Simulation summary

single H2O molecule on freestanding single-layer 1H-MoS2 with a one-ring pore removing three Mo and three S columns; r2SCAN+rVV10 (remark: r2SCAN+rVV10 missed its lab check on the few such cases measured; the empty sheet may be in a higher spin state; one such state, which may not be the lowest); energy with respect to the free gas in the chemisorbed configuration -1.93 eV
one Ne atom on free-standing graphene with a divacancy whose 4 rim atoms each carry one H; RPBE-D3(0) on r2SCAN+rVV10 geometries (remark: r2SCAN+rVV10 missed its lab check on the few such cases measured; partly strain, at r2SCAN+rVV10's lattice constant); E_TS − E_sheet − E_gas for permeation 3.20 eV; activation energy for permeation from the physisorbed state 3.24 eV